Calculated properties

HgAl2Po4 [I-4]; hybrid DFT (HSE06); volume per atom: 35.6 A^3/atom
Cs2AuBi [Cmcm], -1.5% (001) biaxial strain; PET-OMat-S (machine-learned potential); volume per atom: 45.9 A^3/atom